Computed values

InSe (Pmmn) | HSE06 | theoretical band gap with SOC 0.00 eV [experiment: InSe (phase not stated): band gap 1.2 eV (direct, bulk)]